Crystal  Symmetry  Theory  Calculated bandgap energy [eV]
K2PdSe2  Cmc21, #36  r²SCAN  1.18